Formula	Space group	Method	Theoretical minimum direct band gap [eV]
AgBS2	No. 4	HSE06	2.257